Computed values

Task: estimate the harmonic transition-state theory on rev-vdW-DF2 result for surface decomposition of WOCl3* to WOCl2* + Cl* on the Si termination of tetragonal-phase WSi2(112) (remark: this method missed its lab check on barriers).
Answer: log10(k_rev/s⁻¹) at 300 °C, per site at unit coverages 4.6